Simulation summary

| crystal | case | theory | remark | free-surface segregation energy from a substitutional site in bulk CuAl2 (negative if bound) (solute on the CuAl2 fracture surface) [eV] |
|---|---|---|---|---|
| cobalt substituting for copper at the coincidence interface between Al-terminated θ-CuAl2(001) and O-terminated α-quartz SiO2(0001) | one solute per 1.08 nm² of interface, lattice-matched at 3:5 surface cells with a 15° twist, mismatch strain of 3.5% and -0.4% taken up by SiO2 | r²SCAN | not checked against measurements; an idealized interface, with no sites tried inside the SiO2; the partner has distorted; the conductor would break within itself first; the fracture surfaces are metastable; the bare oxygen-rich face may have a lower form | -0.18 |
| Mg substituting for Cu at the coincidence interface of Al-terminated θ-CuAl2(001) with two sheets of graphene | one solute atom per 1.08 nm², matched at 3:20 surface cells, rotated by 15°, graphene strained by 3.5% and -0.4% | r²SCAN+rVV10 | not checked against measurements; an idealized interface, with no sites tried inside the graphene; a lower, rearranged form isn't counted; may depend strongly on the coverage; a lower, rearranged form on a fracture surface isn't counted | -0.41 |